Simulation summary

DFT (r2SCAN) predicts that La2TiVO6 (space group P21/c) (start: r²SCAN) has a r²SCAN bandgap before the G₀W₀ correction of 0.66 eV.
DFT (r2SCAN) gives MgMnO3 (space group R-3) (start: r²SCAN) a r²SCAN bandgap before the G₀W₀ correction of 2.50 eV.
DFT (r2SCAN) predicts that spinel nickel germanate (start: r²SCAN) has a r²SCAN bandgap before the G₀W₀ correction of 2.37 eV.
DFT (r2SCAN) gives gamma-iron oxyhydroxide (space group Cmc21) (start: r²SCAN) a r²SCAN bandgap before the G₀W₀ correction of 1.45 eV.